Simulation summary

Calculations on Ni2Ir (P-3m1) with DFT-r2SCAN yield a net magnetic moment μ of 0.72 μ_B/atom.